## C2SiGe5 (Pm)
r²SCAN+rVV10 results
remark: doubtful: it includes the strain energy of another functional's geometry
mixing energy relative to CSi<sub>3</sub> and CGe<sub>3</sub> in the Pmmn structure: 3.450 meV/atom